Simulation summary

Within HSE06+D3(BJ), C$_8$H$_{20}$AsLiO$_4$ [C2/c] (under 6 GPa) is found to have a computed E$_{gap}$ of 1.05 eV.
Within PET-MAD-S 1.6 (machine-learned potential), CaAl2S4 [I4/m] is found to have an average volume per atom of 23.7 Å3/atom.
CuS$_2$Sc$_4$Se [P2/m] was studied in DFT (PBEsol), where its E$_f$ equals -1.43 eV atom⁻¹.
GeMg$_2$P$_4$Pb [I-4] was studied in r2SCAN meta-GGA, where its computed direct band gap equals 1.350 eV.
Within PET-OMat-S (machine-learned potential), Ti9O17 [P-1] (+2% biaxial strain in the (010) plane, other dimensions held) is found to have an energy relative to the unstrained structure of 10.71 meV per atom and a mean in-plane stress σ$_∥$ (positive = tensile) of 7.432 GPa.
Al$_3$Cu$_2$Rh [P4/mmm] was studied in HSE06 hybrid DFT, where its computed E$_{gap}$ equals 0.00 eV.
Within DFT (PBEsol), As$_4$Ga$_4$HgSe [R3m] is found to have an average volume per atom of 23.7 Å3/atom.
Within r2SCAN meta-GGA, AuCaIrLa [Amm2] (in the CaLaIrNi lattice) is found to have a near-Fermi-level density of states (DOS, window half-width ≈ 0.2 eV) of 0.506 states/eV per atom and a ⟨v$_F$⟩ of 4.545 10⁵ m/s.
Within r2SCAN meta-GGA, Al$_2$C$_2$Cr$_3$Mo [P3m1] (+1% (10-10) biaxial strain) is found to have an average volume per atom of 11.7 Å3/atom.
Sr3Ca3HfO8 [C2/m] (-2% uniaxial strain along [001]) was studied in r2SCAN meta-GGA, where its computed E$_{gap}$ equals 4.37 eV.
Within revTPSS, HfS$_3$Sr [R-3] is found to have a m$_e$* of 0.87 m0.
Within AM05, F$_3$O$_3$Tl$_3$W [R3] (remark: doubtful: it includes the strain energy of another functional's geometry) is found to have an E$_f$ of -1.95 eV atom⁻¹.
Fe8GaP4 [I4/m] was studied in MACE-MPA-0 (machine-learned potential), where its average volume per atom equals 11.8 Å3/atom.
Within SCAN+rVV10, Bi$_2$Cs$_2$Lu$_2$S [I4/mmm] is found to have a near-Fermi-level density of states (DOS, window half-width ≈ 0.2 eV) of 0.250 states/eV per atom.
Al$_2$CdO$_6$Sn [P-3m1] (+2% (0001) biaxial strain) was studied in rev-vdW-DF2, where its average volume per atom equals 11.5 Å3/atom.
Within r2SCAN meta-GGA, Ag$_4$Ba$_2$InSn$_3$ [P-4m2] is found to have a near-Fermi-level density of states (DOS, window half-width ≈ 0.2 eV) of 0.450 states/eV per atom, a G$_{VRH}$ of 20.65 GPa, a Young's modulus (Voigt–Reuss–Hill average) of 54.87 GPa, an elastic modulus C$_{11}$ of 89.62 GPa, an elastic modulus C$_{12}$ of 21.02 GPa and an elastic modulus C$_{13}$ of 45.26 GPa.